Simulation summary

| formula | symmetry | system | theory | surface energy per unit area [J m⁻²] |
|---|---|---|---|---|
| Li2IrGa | F-43m | (110) surface, 6.3 Å film | SevenNet-0 (machine-learned potential) | 0.81 |